Computed values

When Sc substituting for Hf (Sc_Hf) in monoclinic HfO2 (#14) (optimal growth conditions for forming the defect) is calculated with r2SCAN with HSE06 band edges, the formation energy with Fermi level at valence band top (charge +1) is 0.94 eV, the formation energy with Fermi level at valence band top (charge 0) is 1.64 eV and the formation energy with Fermi level at valence band top (charge -1) is 2.46 eV. When BiGeTeO6 (P-31c) is calculated with DFT-r2SCAN, the electrons per atom (filled shells, Ge 4p) is 0.9, the band centre from the valence band top (filled shells, Ge 4p) is -6.76 eV, the electrons per atom (filled shells, Te 5s) is 1.3, the band centre from the valence band top (filled shells, Te 5s) is -9.98 eV, the electrons per atom (filled shells, Te 5p) is 1.5 and the band centre from the valence band top (filled shells, Te 5p) is -7.27 eV. When iridium-193 Mössbauer spectra of IrMnLaGe2 (#119) is calculated with DFT-r2SCAN, the quadrupole splitting (Ir) is 0.11 mm/s, the field gradient Vzz (Ir) is 0.69 ×10²¹ V/m² and the field gradient's asymmetry (Ir) is 0.12. When VNi2Pt (I-4m2) is calculated with DFT-r2SCAN (remark: The state that began with all its spins parallel has lost its moments, and lies 7.0 meV per spin above this order in r2SCAN, which is far less than parallel spins do in the model. So its spins don't follow the model, and none of these values can be relied on), the Curie Weiss temperature is 40 K. When ordered InAs0.25P0.75 (#38) is calculated with r2SCAN+rVV10 and r2SCAN, the hole polaron mass is 0.44 m_e. We ran r2SCAN+rVV10 on the 197Au Mössbauer spectrum of Rb2AuH (Cmcm) and found that its quadrupole splitting (Au) is 2.09 mm/s, its field gradient Vzz (Au) is 19.6 ×10²¹ V/m² and its field gradient's asymmetry (Au) is 0.23. When FeMn (#129) is calculated with r2SCAN+SOC, the orbital moments (spins along c, Mn) is 0.003 μB, the orbital moments (spins along c, Fe) is 0.047 μB, the orbital moments (spins along a, Mn) is 0.005 μB and the orbital moments (spins along a, Fe) is 0.046 μB. When gold-197 Mössbauer spectra of AuIrSr2N (#123) is calculated with DFT-r2SCAN, the quadrupole splitting (Au) is -0.63 mm/s, the field gradient Vzz (Au) is -5.90 ×10²¹ V/m² and the field gradient's asymmetry (Au) is 0.00.